Compound  Symmetry  Case  Theory  Remark  Result
alpha-Al2O3  -  nearest-neighbor Ca_Al–Cl_O pair, charge +2, spin 1, about C1 symmetry, nucleus: O with 3 Al at 1.85 to 1.93 Å, 1 Ca at 2.09 Å and 1 O at 2.11 Å, 2.11 Å from the atom with the most spin  r2SCAN on HSE06 geometries  in a test radical the isotropic part was over 25% off the all-electron value  isotropic ¹⁷O hyperfine coupling a -43.8 MHz; axial ¹⁷O hyperfine coupling b (A∥ = a + 2b) -29.5 MHz
m-ZrO2  -  Rh_Zr, charge 0, spin 1/2, about C1 symmetry, nucleus: O with 1 Rh at 1.97 Å and 2 Zr at 2.17 to 2.21 Å, 1.97 Å from the atom with the most spin  PBEsol on HSE06 geometries  -  isotropic ¹⁷O hyperfine coupling a -4.83 MHz; axial ¹⁷O hyperfine coupling b (A∥ = a + 2b) -20.7 MHz; quadrupole coupling eQVzz/h of ¹⁷O -5.28 MHz; net spin on the atom (in its Voronoi cell) 0.136 electrons
monoclinic HfO2  -  Rh_i, charge 0, spin 1/2, about C1 symmetry, nucleus: O with 3 Hf at 2.07 to 2.15 Å and 1 Rh at 2.30 Å, 2.3 Å from the atom with the most spin  HSE06  this charge is never the stable one  isotropic ¹⁷O hyperfine coupling a -43.5 MHz; axial ¹⁷O hyperfine coupling b (A∥ = a + 2b) -11.3 MHz; quadrupole coupling eQVzz/h of ¹⁷O -1.66 MHz; field-gradient asymmetry η 0.86; net spin on the atom (in its Voronoi cell) 0.069 electrons; net s spin on the atom (in its PAW sphere) 0.005 electrons
zircon-type HfSiO4  -  nearest-neighbor B_Si–F_O pair, charge -1, spin 1/2, about Cs symmetry, nucleus: O with 1 B at 1.44 Å and 2 Hf at 2.13 to 2.24 Å, 1.44 Å from the atom with the most spin  DD-PBE0 on HSE06 geometries  this charge is never the stable one  isotropic ¹⁷O hyperfine coupling a -44.8 MHz; axial ¹⁷O hyperfine coupling b (A∥ = a + 2b) -5.83 MHz; quadrupole coupling eQVzz/h of ¹⁷O -4.27 MHz; net spin on the atom (in its Voronoi cell) 0.044 electrons
ordered Hf0.5Zr0.5O2  Pc, #7  nearest-neighbor Mg_Hf–Ta_Hf pair, polar orthorhombic phase, Hf and Zr in alternate (001) planes, charge -2, spin 1/2, about C1 symmetry, nucleus: O with 1 Ta at 2.01 Å and 2 Zr at 2.07 to 2.15 Å, 2.01 Å from the atom with the most spin  r2SCAN on HSE06 geometries  in a test radical the isotropic part was over 25% off the all-electron value  isotropic ¹⁷O hyperfine coupling a 0.52 MHz; axial ¹⁷O hyperfine coupling b (A∥ = a + 2b) -2.27 MHz
α-quartz SiO2  P3221  Al on Si's site next to Zr on Si's site, charge 0, spin 1/2, about C1 symmetry, nucleus: O with 2 Si at 1.61 to 1.62 Å, 4.75 Å from the atom with the most spin  PBEsol on HSE06 geometries  HSE06, which gave the structure, may spread the hole too far  isotropic ¹⁷O hyperfine coupling a -0.11 MHz; axial ¹⁷O hyperfine coupling b (A∥ = a + 2b) -7.38 MHz; quadrupole coupling eQVzz/h of ¹⁷O -4.58 MHz; net spin on the atom (in its Voronoi cell) 0.044 electrons